Crystal; Symmetry; System; Functional; Remark; Result
Mg3SiO; Pm-3m; -; DFT-LDA; -; ΔEf -1.2 eV/atom
PtPd7; Cmmm, orthorhombic; +3% uniaxial strain along [001], other dimensions held; DFT (PBEsol); -; "N(E) within ~0.2 eV of EF 2.151 states/eV per atom; strain energy Es 9.955 meV/atom; uniaxial stress (+ tensile, − compressive) 7.117 GPa"
SrPt2Zn3; Cmcm; -; OFR2; doubtful: it includes the strain energy of another functional's geometry; relative total energy (P6/mmm phase taken as zero) -8.99 meV/atom
Eu2Zn7Al; P-4m2; -; PBEsol+SOC; -; net magnetization 1.4 Bohr magnetons per atom
MgSnSeTe; P6_3mc, hexagonal; on the lattice of CdSnSeTe; GLLB-SC; -; computed electronic band gap 1.7 eV
Ba2Ag4Sn2SeS5Te2; P1, triclinic; -; PET-OMat-S+D3(BJ) (machine-learned potential); -; average volume per atom 27 Å³ per atom
Ba4Ta2O9; P63/m; +2.4% uniaxial strain along [1-100], other dimensions held; r2SCAN meta-GGA; -; "mean distance to the closest neighbouring atom 2.159 Å; smallest first-neighbour distance of tantalum 1.896 Å; longest Ta–neighbour distance in the first coordination sphere 1.900 Å"
Mg4Ge4Te3SSe4; P1, triclinic; -; PET-OMat-S (machine-learned potential); -; ΔEf -0.6 eV/atom
C6N4; Pm-3m, cubic; -; rVV10; -; computed Eg^dir 3.191 eV
Ti5Sn3; P6_3/mcm, hexagonal; -; TPSS; -; N(E) within ~0.4 eV of EF 0.928 states/eV per atom
LiOsAs2O6; R3; -; HSE06 hybrid DFT; -; maximum local spin moment 2.159 μB
ZrNi2As2; I4/mmm, tetragonal; -; MS-PBEl; -; ΔEf -0.6 eV/atom